Calculated properties

the reaction (CH3)2NNH2* → CH3N(CH2)NH2* + H* on Ru(0001) precovered with 1.9 (Cp) per nm², 1.59 nm² cell / harmonic transition-state theory on r²SCAN+rVV10//rev-vdW-DF2 (remark: the same calculation in rev-vdW-DF2 missed its lab check on clean surfaces' barriers; any barrier to entering the layer is left out; may be too fast, as any rise to the separated fragments isn't counted) / log10 of the reactive sticking probability at 300 °C, assuming no blocking by the layer: 0.0
second transition state in the aqueous oxidation of the Si-H bond of SiH3-H by ClO⁻, 3 further explicit waters, etchant at 1 mol/L, multistep oxidation; at this point: H-O forms, Si-H breaks and O-Cl breaks / ωB97M-V/SMD//B3LYP-D4 / Si-H WBO (bond to leaving group): 0.63 / IAO charge on the central Si atom: 0.76 e / IAO atomic charge on the departing H atom: -0.12 e
the gas-phase dissociative electron attachment e⁻ + AlMe2(OtBu) → AlMe(OtBu)⁻ + CH3 / CCSD(T)//ωB97X-D3(BJ) (remark: not checked against measurements) / 0 K thermochemical threshold energy: 2.39 eV
monoclinic Ga2O3, Se_O defect, O site of threefold coordination with two octahedrally coordinated Ga neighbors, +2 charge state, Se displaced off the site, without free-carrier scattering, orientation-averaged / r²SCAN + T-matrix and Boltzmann transport (remark: this method missed its lab check on dopants that give free carriers; the defect's scattering is probably a little low) / lattice thermal conductivity κL (300 K, 1e17 defects/cm³): 18.7 W/m·K / phonon thermal conductivity at 300 K and a defect density of 1 × 10¹⁸ cm⁻³: 18.6 W/m·K / lattice thermal conductivity (LTC) with 1 × 10^19 defects/cm^3 at T = 300 K: 17.8 W/m·K / κL at 300 K with 1 × 10²⁰ defects/cm³: 13.2 W/m·K / lattice part of the thermal conductivity at 300 K with 1 × 10²¹ defects per cm³: 6.36 W/m·K
S in-diffusion at Al-terminated Al3Ta(110), 1.4 S atoms/nm² coverage, out of the favoured surface site into the favoured site 2.15 to 5 Å below the surface / r²SCAN+rVV10 on rescaled rev-vdW-DF2 geometries (remark: not checked against measurements; the saddle leads to a state with a displaced host atom) / overall activation energy (no ZPE): 6.73 eV
diffusion of the pair of substitutional Zr and a vacancy on Si sites along the (114)[1-10] symmetric tilt grain boundary in C11b WSi2 / DFT (r2SCAN) (remark: not checked against measurements; may be too low, as the bulk's cell is small) / defect segregation energy with respect to bulk WSi2 (negative = bound): -4.66 eV
trisilylamine adsorbed on aminated monoclinic HfO2(001), with 3.8 bridging NH2 and 3.8 bridging OH per nm², coverage 0.95 per nm², intact / r²SCAN+rVV10 (remark: the surface is metastable, as it has a lower form) / Q_Bader(adsorbate), net: 0.16 e / adsorption-induced vacuum level shift: 0.54 eV
reaction Al(CH3)2Cl* → Al(CH3)2* + Cl* on Al-terminated RuAl(100) precovered with 1.9 dmbd per nm², 1.61 nm² cell, dmbd: 2,3-dimethylbutadiene / harmonic transition-state theory on rev-vdW-DF2 (remark: this method missed its lab check on clean surfaces' barriers; the barrier may be too high, as the path starts above the reactants' lowest state; the saddle has no imaginary mode on a rigid slab; may be too fast, as any rise to the separated fragments isn't counted) / decadic logarithm of the forward rate coefficient in s⁻¹ at 200 °C: 4.9 / decadic logarithm of the forward rate coefficient in s⁻¹ at 300 °C: 6.4 / decadic logarithm of the forward rate coefficient in s⁻¹ at 400 °C: 7.4 / log10 of the reactive sticking probability at 300 °C, assuming no blocking by the layer: -0.2
hydroxylated (101) face of α-cristobalite SiO2 with 4.9 OH nm⁻² present as single silanols, band of the O-H stretch of OH bonded to Si (one mode per cell) at the reacting site before the step Sn-O-H* + HfCl4 → Sn-O-HfCl3* + HCl (earlier: SnCl4 binds at O-H and loses Cl as HCl, then H2O replaces the grafted group's Cl with OH, releasing HCl (three times)), supercell cross-section 1.6 nm² / DFT (PBEsol) (remark: such values missed their lab check in r2SCAN+rVV10) / wave number (harmonic): 3688 1/cm
F-passivated 2×1 Si(100) surface with each dimer atom capped by a single F, one impact of a neutral 25 eV Xe atom, impinging normally, impact parameters 1.31 Å (Si, 2.5 Å below the top) and 0.63 Å (Si, 3.9 Å below the top), slab 0 K / r²SCAN molecular dynamics (remark: not checked against measurements; a longer run might end differently; one trajectory, not a mean) / relaxed depth of the Xe that stays, relative to the highest host atom, positive downward: 2.4 angstrom / distance from the Xe that stays to the nearest Si atom (after relaxing): 2.67 Å / post-relaxation number of broken bonds between the remaining slab atoms: 5 / count of newly formed bonds among the remaining slab atoms after relaxation: 8
reaction CH3C(O)OOH + SiF3(Si(GeH3)3) → CH3COOH + SiF3(OSi(GeH3)3) in aqueous solution, undissociated species, c = 1 mol/L, pure H2O as implicit solvent only / r²SCAN-D4/SMD//B3LYP-D4 (remark: checked against only a few measurements) / ΔG of reaction (25 °C): -485.6 kJ/mol
gas-phase abstraction from SiCl(CH3)3 by atomic chlorine to form SiCl(CH2)(CH3)2 and HCl / ωB97M-V//ωB97X-D3(BJ) / H(products) − H(reactants) at 298 K: -4.9 kJ/mol / ΔGr at 1 bar and 100 °C: -19.6 kJ/mol / ΔGr at 1 bar and 200 °C: -23.5 kJ/mol / ΔGr at 1 bar and 300 °C: -27.4 kJ/mol / ΔGr at 1 bar and 400 °C: -31.3 kJ/mol
TMGa on the bare TaC(100) surface, 0.78 intact molecules per nm² / vdW-DF2 (remark: the same calculation in r2SCAN+rVV10 missed its lab check) / adsorbate binding energy Eb (more negative = stronger binding): -0.61 eV
the aqueous cleavage of the Cd-S bond of Cd(OH)(H2O)2-SH (a cluster model of CdS) by acid hydrolysis with H3O⁺, 3 further explicit waters, etchant at 1 mol/L, hydrolysis / ωB97M-V/SMD//B3LYP-D4 (remark: this method missed its lab check; includes the metal's uptake of water; the metal may hold too few waters) / electronic energy of the reactant complex relative to the isolated reactants: -127.9 kJ/mol / electronic energy of the transition state relative to the separated reactants (2 Cd-O bonds form and Cd-S breaks): -71.9 kJ/mol / electronic energy ΔE of the product complex referenced to the free reactants: -78.8 kJ/mol
Si diffusion along the Σ3 (110) twist grain boundary in bcc Mo / DFT (PBEsol) (remark: the same calculation in r2SCAN missed its lab check) / energy of substitutional Si above the most favourable Si configuration there: 0.00 eV / substitutional silicon–molybdenum vacancy pair energy relative to the most stable silicon state there: 2.38 eV / ΔE_int for Si (interstitial or interstitialcy, relative to the most stable Si state there): 3.76 eV
HfO4Zr (Pc), nearest-neighbor Si_Hf–Si_Hf pair, polar orthorhombic phase, Hf and Zr in alternate (001) planes, charge -1, spin 1/2, about C1 symmetry, nucleus: Zr with 8 O at 2.15 to 2.62 Å, with the most spin / hybrid DFT (HSE06) (remark: this charge is never the stable one) / N↑ − N↓ in the atom's Voronoi cell: 0.624 electrons / PAW-sphere s spin population of the atom: 0.051 electrons / l = 1 component of the spin population in the atom's PAW sphere: -0.002 electrons / Nd↑ − Nd↓ in the atom's PAW sphere: 0.461 electrons / f-orbital spin population in the atom's PAW sphere: 0.001 electrons
MoO2Cl2 on AlN(0001), top Al atoms three-quarters OH-terminated and one-quarter H2O-terminated, 1.00 intact molecules per nm² / rev-vdW-DF2//r²SCAN+rVV10 (remark: not checked against measurements; the slab has an unscreened polarization field; the surface is metastable, as it has a lower form) / adsorbate binding energy Eb (more negative = stronger binding): -0.78 eV
thermal ALD of Ni2Al3 on Al-terminated Ni2Al3(10-11) from Ni(CH2CHCH2)2, then Al(CH3)3, then H2, doses: 10 Pa for 2 s then 100 Pa for 10 s then 100 Pa for 10 s, with 5 s purges / a mean-field microkinetic model on RPBE//rev-vdW-DF2 (worse than guessing on published processes) (remark: this model missed its lab check; growth from the precursor alone may be false; the precursor already loosens a ligand as it lands; the model has no sink for the precursor's carbon, so any that stays limits growth; no growth of Ni2Al3; that may be false, as this functional puts deposition too far uphill) / net per-cycle Al growth at 100 °C: 0.00 atoms/nm² / net per-cycle Ni growth at 100 °C: 0.00 atoms/nm² / net per-cycle Al growth at 200 °C: 0.043 atoms/nm² / net per-cycle Ni growth at 200 °C: 0.041 atoms/nm²
bare Ta(110) surface, O atom (bonded to H and C, and to 2 Ta of the surface) of intact adsorbed acetic acid, adsorption density 0.81 nm⁻² / RPBE ΔSCF on r²SCAN+rVV10 geometries (remark: not checked against measurements; at best metastable, as a reacted form is lower) / O 1s BE shift (adsorbate-free surface WF added, ref. O bound to H and C in AcOH gas): -1.26 eV
the gas-phase protolysis Ni(CH2CHCH2)2 + CH3SH → Ni(CH2CHCH2)(CH3S) + CH3CHCH2 / ωB97M-V//ωB97X-D3(BJ) / ratio of the Eckart tunneling-corrected to the uncorrected rate constant for the highest TS at 100 °C: 2.2 / ratio of the Eckart tunneling-corrected to the uncorrected rate constant for the highest TS at 200 °C: 1.7 / ratio of the Eckart tunneling-corrected to the uncorrected rate constant for the highest TS at 300 °C: 1.4 / ratio of the Eckart tunneling-corrected to the uncorrected rate constant for the highest TS at 400 °C: 1.3
monoclinic O2Zr (P2_1/c), nearest-neighbor Sc_Zr–Al_Zr pair, charge -1, spin 1/2, about C1 symmetry, nucleus: Zr with 7 O at 2.05 to 2.30 Å, 4.76 Å from the atom with the most spin / PBEsol on HSE06 geometries (remark: this charge is never the stable one) / quadrupolar coupling constant of ⁹¹Zr: -27.8 MHz / N↑ − N↓ in the atom's Voronoi cell: 0.001 electrons
wurtzite GaN (P6_3mc), nearest-neighbor v_Ga–Ca_Ga pair, overall spin moment 0 μB when the defect charge is 0, 1 μB when it is -1 / HISS (remark: a lower electronic state was found; such values missed their lab check) / PL FWHM (0 K, electron capture, initial charge 0): 0.53 eV / emission FWHM at 0 K for hole capture in charge state -1: 0.52 eV
C-for-O substitution with H introduced near the bixbyite In2O3(001)/amorphous Al2O3 heterointerface, 0.4 Å deep in a-Al2O3, measured from interface 1 / DFT (r2SCAN) (remark: one site in one model; a metastable level in HSE06; the defect moves or rebonds away from this site; includes a wider rearrangement of the stack; the same calculation in HSE06 missed its lab check) / +4/+3 ionization level above the VBM of bixbyite In2O3: 1.19 eV
the reaction [CH3][N]1[Si]2[N]([CH3])[C]12[CH3]* → cyclo[C(CH3)N(CH3)SiN(CH3)]* on Ni/Si-terminated NiSi(010) (axes b < a < c) / harmonic transition-state theory on RPBE//rev-vdW-DF2 (remark: further bonds break past the saddle) / decadic logarithm of the forward rate coefficient in s⁻¹ at 200 °C: 0.9 / decadic logarithm of the forward rate coefficient in s⁻¹ at 300 °C: 2.5 / decadic logarithm of the forward rate coefficient in s⁻¹ at 400 °C: 3.6 / log10 kb(300 °C) in s⁻¹, backward reaction: 13.1
non-crystalline In-Ga oxide of metal composition In:Ga = 3:1, O atom (bonded to 4 In; to 3 In without the defect; 3.73 Å from the defect) at an O vacancy with one H 3.7 Å away (charge -1; as H on metal; the missing O was bonded to 2 In and 1 Ga; the metals nearest to the vacant site are In at 2.0 Å, In at 2.0 Å, In at 3.4 Å, In at 3.4 Å and In at 3.5 Å) / LAK on r²SCAN geometries (remark: such values missed their lab check; a learned potential made the glass; metals trap two of the electrons, and in HSE06 such forms are almost never as stable as charge +1) / ¹⁷O quadrupolar coupling constant C_Q: -1.24 MHz
vapor-phase protonolysis Rh(C5H4Et)(CO)2 + PH3 → Rh(PH2)(CO)2 + C5H5Et, EtCpH: 1-ethylcyclopentadiene / ωB97X-D3(BJ) / activation entropy at 298 K and 1 bar relative to the separated reactants on the singlet surface: -157.7 J/(mol K) / ZPE correction to the singlet barrier height measured from the isolated reactants: -2.7 kJ/mol
zircon-type O4SiZr, nearest-neighbor La_Zr–F_O pair, charge 0, atom: O with 1 Si at 1.60 Å, 1 Zr at 2.17 Å and 1 La at 2.31 Å, 2.3 Å from the defect / r²SCAN ΔSCF (remark: such values missed their lab check) / O 1s core-level binding energy shift from the defect-free crystal: -0.38 eV / initial-state contribution to the O 1s core-level shift relative to the perfect crystal: -0.47 eV / final-state relaxation contribution to the O 1s BE shift from the perfect-lattice value: 0.09 eV
non-crystalline In–Ga–Zn oxide with [In]:[Ga]:[Zn] = 1:4:1, O atom (bonded to 1 In, 1 Ga and 1 Zn; 3.85 Å from the defect) at an O vacancy (charge +2; the missing O was bonded to 1 In and 3 Ga; nearest metals Ga at 2.1 Å, Ga at 2.2 Å, Ga at 2.3 Å, In at 2.5 Å and Ga at 3.1 Å) / DFT (r2SCAN) (remark: such values missed their lab check; a learned potential made the glass; includes a lasting rearrangement of the glass) / ¹⁷O quadrupolar coupling constant C_Q: 5.18 MHz / asymmetry ηQ of the quadrupole coupling tensor: 0.48
amorphous In-Ga oxide (In:Ga = 1:1), In atom (neighbours O at 2.11, 2.13, 2.13, 2.18, 2.31 and 2.35 Å; nearest metal Ga at 3.09 Å), defect-free, quenched sample 6 / LAK ΔSCF on r²SCAN geometries (remark: not checked against measurements; a learned potential made the glass) / In 3d core-level binding energy shift relative to the In average in the defect-free film: -0.31 eV
non-crystalline In-Zn oxide of metal composition In:Zn = 1:3, O atom (neighbours Zn at 1.92 Å (which has 4 O), Zn at 1.96 Å (3 O), In at 2.12 Å (5 O), Zn at 2.27 Å (3 O); 2.71 Å from the defect) at interstitial H (charge -1; as H on metal; nearest metals Zn at 1.6 Å, Zn at 1.7 Å, In at 3.0 Å, Zn at 3.0 Å and In at 3.1 Å) / DFT (r2SCAN) (remark: not checked against measurements; a learned potential made the glass; the structure isn't a minimum in HSE06; usually not the lowest form at this charge; without the cell's charged background, about 0.2 eV higher per unit of positive charge; with the core hole its sign may differ) / initial-state ΔBE(O 1s) vs. the O mean in the defect-free film: -0.29 eV / initial-state chemical shift of the O 1s XPS binding energy from the same atom's defect-free value: -0.59 eV
a single F adatom on bare InP(110) / DFT (PBEsol) (remark: the same calculation in r2SCAN+rVV10 missed its lab check on barriers) / adatom migration barrier for hopping in the most favourable direction: 0.245 eV / hopping barrier in the direction with the second-lowest diffusion barrier: 0.672 eV
reaction ZrBr4* + AlI2* → AlBrI2* + ZrBr3* on Al-terminated D023-ZrAl3(110) / rev-vdW-DF2 (remark: this method puts whole depositions too far uphill) / reaction energy relative to isolated adsorbed species, without coadsorbate interactions: 0.45 eV